DFT results

Zn₂Y₈S in #12 was studied in DFT-r2SCAN, where its average QTAIM atomic volume of Y equals 26.2 Å3, its average QTAIM atomic volume of Zn equals 35.5 Å3 and its average QTAIM atomic volume of S equals 27.2 Å3.
9R-barium manganite in #166 was studied in r2SCAN+U, where its average QTAIM atomic volume of Ba equals 21.6 Å3, its average QTAIM atomic volume of Mn equals 6.6 Å3 and its average QTAIM atomic volume of O equals 12.2 Å3.